Simulation summary

crystal & symmetry & theory & computed band gap [eV] \\
\hline
Ga2AlP2N & I-4m2 & HSE06@PBE & 1.5 \\